{"formula": "trigonal Co-Ag-Ga compound CoAgGa", "sg": "P3m1, No. 156", "case": "ferromagnetic configuration", "xc": "DFT (PBE)", "density of states within about 0.4 eV of the Fermi level [states/eV per atom]": 0.852, "spin polarisation near the Fermi level [%]": -51.37, "largest spin moment on one atom [μB]": 1.235}
{"formula": "SbB2As3", "sg": "Cmc21", "case": "at 16 GPa", "xc": "DFT-LDA", "density of states within about 0.4 eV of the Fermi level [states/eV per atom]": 0.174}